* monoclinic bismuth nickel manganese oxide (Bi2NiMnO6) [P2_1/c]: r²SCAN (remark: with spin-orbit coupling) energy relative to competing phases 41 meV atom⁻¹
* SrRhBi2 [P4/nmm]: r²SCAN+rVV10 energy relative to competing phases 33 meV atom⁻¹, density of states at the Fermi level 0.46 per eV per atom
* Sn2Sb2Te5 [P-3m1]: r²SCAN energy relative to competing phases 2 meV atom⁻¹, energy of cohesion 2.74 eV atom⁻¹
* rhombohedral HgGa2Se2 [R-3m]: r²SCAN+D4 (remark: with spin-orbit coupling) energy relative to competing phases 56 meV atom⁻¹